First-principles data

crystal	space group	case	method	remark	result
Pd₂P	#157	-	WC	-	density of states within about 0.4 eV of the Fermi level 0.507 states/eV per atom
HfTaB4	P6/mmm	neutral Hf-on-Ta antisite, 54-atom cell	GAM	-	density of states within about 0.4 eV of the Fermi level 0.207 states/eV per atom
La₂Rh₄CuSn₃	#115	neutral rhodium vacancy defect (VRh) (site 1 of 3), 30-atom cell	r2SCAN meta-GGA	-	density of states within about 0.4 eV of the Fermi level 0.589 states/eV per atom
MgPtIn₄	#140	-	HSE06 hybrid DFT	-	density of states within about 0.4 eV of the Fermi level 0.332 states/eV per atom
Y₄Zn₃Al	#166	magnesium incorporated on the zinc sublattice (MgZn) (site 2 of 2), 16.7% Mg	DFT-LDA	-	density of states within about 0.4 eV of the Fermi level 0.834 states/eV per atom
UCoAs₂	#129	neutral nitrogen interstitial defect (Nᵢ), 32-atom cell	DFT-LDA	-	density of states within about 0.4 eV of the Fermi level 1.745 states/eV per atom; spin polarisation near the Fermi level 30.63 %; net spin moment of the cell 12.53 μB; largest spin moment on one atom 1.198 μB
Y3AgIn3Ge2	P31m	-	DFT (PBEsol)	-	density of states within about 0.4 eV of the Fermi level 0.455 states/eV per atom
TaMoS₃Te	#10	tungsten incorporated on the molybdenum sublattice (WMo), 1 in 4	r²SCAN+rVV10	-	density of states within about 0.4 eV of the Fermi level 0.445 states/eV per atom
MnFe2PdCo2	P2/m	-	DFT (PBEsol)	-	density of states within about 0.4 eV of the Fermi level 0.893 states/eV per atom; spin polarisation near the Fermi level -57.67 %; largest spin moment on one atom 3.408 μB
La₂Ir₄AsP₃	#115	lead incorporated on the arsenic sublattice (PbAs), 1 in 4	HSE06 hybrid DFT	-	density of states within about 0.4 eV of the Fermi level 0.326 states/eV per atom
WAs	#63	-	MS-B86bl	-	density of states within about 0.4 eV of the Fermi level 0.551 states/eV per atom
YFe₂BSi	#107	-	DFT (PBEsol)	doubtful: it relaxed to a cell whose proportions differ from the given one's by over 8%	density of states within about 0.4 eV of the Fermi level 0.843 states/eV per atom; spin polarisation near the Fermi level -34.45 %; largest spin moment on one atom 0.726 μB
PtNiCu6	C2/m	neutral Pt-on-Cu antisite (next to 8 Cu, 3 Ni and 1 Pt), 32-atom cell	r2SCAN meta-GGA	-	density of states within about 0.4 eV of the Fermi level 0.520 states/eV per atom
Au₃Sn₂Bi₂	#12	arsenic incorporated on the bismuth sublattice (AsBi), 25% As	mBEEF	-	density of states within about 0.4 eV of the Fermi level 0.406 states/eV per atom
Y₂PtSi₃	#191	-	HISS+SOC	-	density of states within about 0.4 eV of the Fermi level 0.247 states/eV per atom
Sc3Ni8In	R3m	neutral Ni vacancy (site 1 of 4), 36-atom cell	HISS	-	density of states within about 0.4 eV of the Fermi level 0.472 states/eV per atom
Hf₂Al₂Si₂C₅	#160	cadmium incorporated on the aluminum sublattice (CdAl) (3-fold site), 1 in 8	HSE06 hybrid DFT	-	density of states within about 0.4 eV of the Fermi level 0.114 states/eV per atom
Ti₂NbRu₆Al₃	#164	tantalum incorporated on the niobium sublattice (TaNb), 1 in 4	DFT (PBEsol)	-	density of states within about 0.4 eV of the Fermi level 0.710 states/eV per atom
PtAl₃	#63	neutral aluminum vacancy defect (VAl) (3-fold site), 32-atom cell	HSE12	-	density of states within about 0.4 eV of the Fermi level 0.257 states/eV per atom
Ba₂Zn₄AlSn₃	#115	-	r2SCAN meta-GGA	-	density of states within about 0.4 eV of the Fermi level 0.279 states/eV per atom
TaW₄MoN₆	#156	-	vdW-DF2	-	density of states within about 0.4 eV of the Fermi level 0.669 states/eV per atom
Mg2TiIr5B2	P4/mbm	Ag substituting for Ir (4-fold site), 1 in 20	BEEF-vdW	-	density of states within about 0.4 eV of the Fermi level 0.221 states/eV per atom
Sr₃Al₁₁	#12	thallium incorporated on the aluminum sublattice (TlAl) (12-fold site), 1 in 22	r2SCAN meta-GGA	-	density of states within about 0.4 eV of the Fermi level 0.358 states/eV per atom
Hf3Zr3IrSb2	P31m	-	DFT (PBEsol)	-	density of states within about 0.4 eV of the Fermi level 0.733 states/eV per atom